Crystal; Symmetry; Case; Theory; Remark; Result
Ti2Cu; P2_1/m, No. 11; -; DFT (r2SCAN); -; theoretical bandgap energy 0.00 eV
BeZn4Te5; R3m, No. 160; -; DFT (PBEsol); -; volume 26.7 Å³ per atom
NaLiBe2P2; P-3m1; -; DFT (PBEsol); -; effective mass of electrons 0.40 m_0
Ag2ZnSiS2Se2; Fmm2, No. 42; -; DFT (r2SCAN); -; effective mass of electrons 0.17 m_0
Mg2CdZn3O6; P3m1; -0.8% biaxial strain in the (10-10) plane; DFT (LDA); -; theoretical bandgap energy 1.38 eV
N (nitrogen); P6_3/mmc, No. 194; at a pressure of 0.5 GPa; PBEsol+D3(BJ); -; volume 18.7 Å³ per atom
BiSbSe3; P2/m, No. 10; -; HSE06+D3(BJ); doubtful: it includes the strain energy of another functional's geometry; alloy formation enthalpy from the R-3m parent compounds Bi2Se3 and Sb2Se3 1.039 meV atom⁻¹
ordered Mg0.2Cd0.8O; I4/m, No. 87; -1% isotropic strain within the (100) plane; DFT (r2SCAN); -; "strain energy 1.777 meV atom⁻¹; mean in-plane stress (negative in compression) -2.343 GPa"